Simulation summary

crystal  space group  theory  remark  formation energy per atom [eV per atom]
Ca<sub>2</sub>MnIr<sub>4</sub>P<sub>3</sub>  P-4m2  r2SCAN  not the ground state  -0.85
ZrRh6Ge4  P-6m2  PBEsol  -  -0.68
Ca<sub>2</sub>BiAs  P4/mmm  PET-OMat-S (machine-learned potential)  -  -0.82
YSc<sub>3</sub>C<sub>2</sub>S<sub>2</sub>  P3m1  PBEsol  -  -1.37
Zr3Ti2C4N  Imm2  PBEsol  -  -1.09
Ag2Ga3Sn3  C222  AM05  doubtful: it includes the strain energy of another functional's geometry  0.06
Ge<sub>4</sub>TeS<sub>3</sub>Se<sub>4</sub>  P1  r2SCAN+D3(BJ)  doubtful: it includes the strain energy of another functional's geometry  -0.31
Ca<sub>3</sub>Zn<sub>2</sub>Ga  P4/mmm  r2SCAN  -  -0.32